Crystal; Case; Functional; Remark; Result
am-InGaZnO4; "Zn atom (neighbours O at 1.94, 1.94, 2.12, 2.16 and 2.49 Å; nearest metal Zn at 2.89 Å; 4.74 Å from the defect) at an O vacancy (charge +1; the missing O was bonded to 1 In, 1 Ga and 2 Zn; nearest metals Ga at 1.9 Å, Zn at 2.2 Å, Zn at 2.3 Å, In at 2.5 Å and Zn at 3.3 Å)"; r2SCAN meta-GGA; "not checked against measurements; a learned potential made the glass; it may ionize in a larger cell; the isotropic part lacks core polarization; this form is never the stable one in HSE06"; "contact hyperfine coupling to the Zn-67 nucleus 26.4 MHz; ⁶⁷Zn HFC tensor principal value of least magnitude 25.5 MHz; intermediate-magnitude ⁶⁷Zn A-tensor principal component 26.0 MHz; ⁶⁷Zn hyperfine tensor eigenvalue of greatest magnitude 27.6 MHz"
OH-terminated SiO2(101) (α-cristobalite, single silanols, 4.9 OH nm⁻²); "etch step (*O)SiF3 + H2(g) → *OH + SiHF3(g) (H2 breaking the last Si-O back bond; once the site has reacted with 2 HF), cell area 1.63 nm²"; transition-state theory on HSE06-D3(BJ)//r2SCAN+rVV10 with a ωB97M-V cluster correction; r2SCAN+rVV10 missed its lab check on barriers; "log10 reaction rate (s⁻¹ per free site, from gas, 1 Torr, 25 °C) -38.4; log10 reaction rate (s⁻¹ per free site, from gas, 1 Torr, 250 °C) -21.0; log10 reaction rate (s⁻¹ per free site, from gas, 1 Torr, 600 °C) -11.8"